Simulation summary

We ran transition-state theory on RPBE//r²SCAN+rVV10 on the reaction NH2* → NH* + H* (decomposition of an adsorbed fragment; the group's H moves to a surface Si atom that is bonded to its site) at the two atoms of one dimer (Si-NH2 and bare Si) on otherwise H-terminated 3C-SiC(001)-(2×1) surface (1.52 nm² cell) (remark: r2SCAN+rVV10 missed its lab check on barriers; the reference surface relaxed to a lower form) and found that its log₁₀ of the first-order rate constant for barrier crossing at 1100 °C, in s⁻¹ is 5.7, its log₁₀ of the first-order rate constant for barrier crossing at 1350 °C, in s⁻¹ is 7.0 and its log₁₀ of the first-order rate constant for barrier crossing at 1600 °C, in s⁻¹ is 7.9.
We ran DFT-HSE06 on interstitial O near the interface of SiO2 on Si(001) (0.1 Å into the amorphous SiO2 from interface 1, bonded to 2 Si at charge 0) (remark: one site in one model; shallow levels aren't counted) and found that its stable charge state throughout the Si band gap is 0.00 e.
We ran PBEsol ΔSCF on r²SCAN geometries on an In–Cl defect pair (In$_{\mathrm{Zn}}$–Cl$_{\mathrm{Se}}$) in zinc blende SeZn (F-43m) (charge 0, atom: In with 3 Se at 2.72 to 3.08 Å, 1 Zn at 2.74 Å and 1 Cl at 2.94 Å, part of the defect) (remark: such values missed their lab check, which had only other elements) and found that its In 3d BE shift referenced to the indium-on-zinc defect with charge +1 is -1.17 eV.
When the equilibrium in water between reactants [TeO(H$_3$SiO$_4$)(OH)$_4$]⁻ + H$_4$SiO$_4$ and products [TeO(H$_3$SiO$_4$)$_2$(OH)$_3$]⁻ + H$_2$O (ligand, in any protonation state: silicate) is calculated with r²SCAN-D4/SMD//B3LYP-D4 with no outer waters (remark: not checked against measurements, and ωB97M-V/SMD's mean absolute error on binding constants is 9.3 log units), the logarithm of the equilibrium constant (log_10 K) at 25 °C is 0.8.
When the reaction Ge-S + HBr → Ge-Br + H-S of one molecule with one Ge-S bond in glassy GeS$_2$ (mean over 3 typical bonds) is calculated with r²SCAN+rVV10 (remark: this method missed its lab check on reaction energies; a learned potential made the glass), the energy of the product minus that of the free molecule plus the empty glass is -0.06 eV.
When P migration by the interstitial mechanism in Ta (Im-3m) is calculated with r²SCAN + harmonic transition-state theory (remark: not checked against measurements; most of the impurity would be trapped at vacancies, so a measured diffusivity would be lower), the log₁₀ D (D in m²/s) at 100 °C is -19.3, the log₁₀ D (D in m²/s) at 400 °C is -13.4, the log₁₀ D (D in m²/s) at 800 °C is -10.7, the activation energy for diffusion from the Arrhenius slope at 400 °C is 0.99 eV and the log₁₀ of the diffusivity prefactor in m²/s at 400 °C is -6.0.
We ran RPBE//rev-vdW-DF2 on cleavage of SiH$_3$CH$_3$* into SiH$_2$CH$_3$* + H* on a TaSi$_2$(10-12) slab terminated by Si and pre-covered by 7.9 CH$_3$O per nm² (1.53 nm² cell) (remark: the layer has a lower arrangement that the search missed; the surface itself rearranges; counts from the reactant's rearranged layer; the top may be too high, as its layer is in a higher form than the reactant's; the search may have missed a lower arrangement of the layer; may include a further rebuilding of the surface; the barrier may be far too high, as the top wasn't joined to the reactant; any barrier to entering the layer is left out; no saddle, as the path falls straight to the products) and found that its maximum energy along the proposed reaction path, relative to the gas-phase reactant is 1.66 eV.
When the gas-phase protolysis TaCp(CO)4 + HCl → TaCl(CO)4 + CpH is calculated with ωB97X-D3(BJ), the r(Ta–Cl) for the bond formed in the first product is 2.32 angstrom, the Ta–Cl Mayer bond order in the first product (new bond) is 1.09, the q$_{Hirshfeld}$(Ta) in product 1 is 0.32 e, the d(H–C) of the new bond in the second product is 1.11 angstrom and the BO_Mayer(H–C) of the new bond in product 2 is 0.92.
We ran rev-vdW-DF2 on the band of the Ga-O stretch of OH bonded to Ga (the higher in wavenumber of 2 such; one mode per cell) at the reacting site before the step O-H* + SiMe3(NMe2) → O-SiMe3* + HNMe2 on amorphous InGaZnO$_4$ slab bearing 6.9 OH per square nanometer of surface (1.2 nm² cell) (remark: one small patch, and a learned potential made the glass) and found that its d$_{avg}$ of the bonds involved in the stretching mode is 1.807 angstrom.
When the reaction SiI3OCH3* → CH3O* + SiI3* on Si-terminated HfSi(210) (axes b < c < a) is calculated with harmonic transition-state theory on r²SCAN+rVV10//rev-vdW-DF2 (remark: the same calculation in rev-vdW-DF2 missed its lab check on barriers; an adsorbate has partly split; the path may rise further; it probably has a faster way to split; only an estimate, as no saddle converged), the lg(k$_{fwd}$/s⁻¹) at 200 °C is 9.9, the lg(k$_{fwd}$/s⁻¹) at 300 °C is 10.2, the lg(k$_{fwd}$/s⁻¹) at 400 °C is 10.5 and the log10 of the reverse rate coefficient in s⁻¹ per surface site at 300 °C, for unit coverages of the reacting species is 5.0.
We ran transition-state theory with Eckart tunneling on CCSD(T)//ωB97X-D3(BJ) on the protonolysis reaction MoOCl$_3$(g) + N$_2$H$_4$(g) → MoO(NH$_2$NH)Cl$_2$(g) + HCl(g) (remark: the same calculation in ωB97M-V missed its lab check on rates; overstated, as the saddle lies below the reactants; its basis overbinds saddles with such heavy atoms, so the barrier is probably too low) and found that its log10(k$_∞$/cm³ molecule⁻¹ s⁻¹) at 100 °C is -12.2, its log10(k$_∞$/cm³ molecule⁻¹ s⁻¹) at 200 °C is -12.9, its log10(k$_∞$/cm³ molecule⁻¹ s⁻¹) at 300 °C is -13.3 and its log10(k$_∞$/cm³ molecule⁻¹ s⁻¹) at 400 °C is -13.6.
We ran DFT-HSE06 on near-interfacial V_O in a stack of nitrided SiO$_2$ on the polar basal planes of 4H-SiC (5.4 Å into the amorphous SiO2 from interface 2, the C face, (000-1), of 4H-SiC against nitrided SiO2, at a site bonded to 2 Si) (remark: one site in one model; the carrier is trapped on other atoms nearby; its rebonding leaves an atom further out short of a bond; not converged with the cell's size; this method missed its lab check) and found that its +2/+1 trap level above the valence band edge of 4H-SiC is 0.21 eV, its E$_{CBM}$ − ε(+2/+1) in 4H-SiC is 2.93 eV, its defect level (+2/+1) above E$_V$ of a-SiO$_2$ is 2.53 eV and its CTL (+2/+1) depth below the a-SiO$_2$ CBM is 4.95 eV.
We ran r²SCAN-D4//ωB97X-D3(BJ) on gaseous Zn(allyl)2 (name: bis(allyl)zinc) (remark: not checked against measurements) and found that its EA_adiab is 0.25 eV and its vertical electron detachment energy of the anion is 0.93 eV.
We ran RPBE on C at the Σ3 (111)[1-10] symmetric tilt grain boundary (coherent twin) in fcc Rh (1.33 solute atoms per nm²) (remark: the same calculation in r2SCAN missed its lab check; the solute's site lies off the boundary plane) and found that its E$_{seg}$ at the most stable site (reference: most stable site in bulk Rh, negative = bound) is 0.00 eV.
We ran r²SCAN+rVV10 on an Er dopant on an In site in zinc blende InSb and found that its Bader charge of the Er atom in charge state 0 is 1.62 e.
When an ordered monolayer of the phosphonic acid C7H9O3P (R-PO(OH)2 → RPO3H* + ½ H2, R = benzyl) on pristine Mo(110) (4.09 molecules per nm², 2 per cell) is calculated with optB88-vdW on rev-vdW-DF2 geometries (remark: not checked against measurements; noisy by about 0.05 eV), the work function of the bare surface is 4.85 eV.